{"formula": "LiNbO3-type ZnSnO3", "xc": "DD-r2SCANH", "theoretical E_gap [eV]": 3.85, "observed": "band gap 3.4 eV"}